First-principles data

We ran r2SCAN+D4 on AgGe2As3 (Cmc21) and found that its calculated Eg^dir is 0.20 eV.